First-principles data

With AM05, we obtain for TiTaRu2 (space group #123) ((110) in-plane biaxial strain of -1%) a density of electronic states g(E) within roughly 0.2 eV on either side of the Fermi level of 0.767 states/eV per atom, a mean Fermi speed of 3.366 10⁵ m/s, a ΔE vs. the undeformed cell of 3.295 meV/atom and an average of the two in-plane principal stresses (tension taken as positive) of -3.632 GPa.
Calculations on VAsBr (space group P3m1) (+2% uniaxial strain along [1-100]) with optB88-vdW yield a density of electronic states g(E) within roughly 0.2 eV on either side of the Fermi level of 0.696 states/eV per atom, a mean Fermi speed of 1.754 10⁵ m/s, a spin polarization near EF of 49.17 % and a maximum atom-resolved spin moment of 0.879 Bohr magnetons.
With EAM (force field), we obtain for TiW (space group #166) a mean atomic volume of 18 Å^3/atom.
With PET-OMAD-S (machine-learned potential), we obtain for Ga8PAs6Sb (space group #25) (remark: without LO-TO splitting) a highest Γ-point phonon frequency of 335 cm^-1.